Simulation summary

We ran DFT (r2SCAN) on Dy2RePt3Si4 (P-4m2) and found that its formation energy from the elements is -1.04 eV atom⁻¹. When Cu4Sn (R-3m) is calculated with DFT (PBEsol), the formation energy from the elements is 0.28 eV atom⁻¹. When Hf3TiRh4Ge4 (Pm) is calculated with DFT (r2SCAN), the formation energy from the elements is -0.90 eV atom⁻¹. When KNaSe (P4/nmm) is calculated with hybrid DFT (HSE06) (remark: doubtful: it includes the strain energy of another functional's geometry), the formation energy from the elements is -1.21 eV atom⁻¹. We ran DFT (r2SCAN) on Cd3SbI3 (Pm) and found that its formation energy from the elements is -0.61 eV atom⁻¹. When CuInSb (I4mm) is calculated with DFT-LDA (remark: doubtful: it includes the strain energy of another functional's geometry), the formation energy from the elements is 0.17 eV atom⁻¹. We ran SevenNet-0 (machine-learned potential) on LaNi4Ga2Al (R-3m) and found that its formation energy from the elements is -0.50 eV atom⁻¹. We ran RPA@r²SCAN on Ca2YS3 (P-3m1) and found that its formation energy from the elements is -2.41 eV atom⁻¹.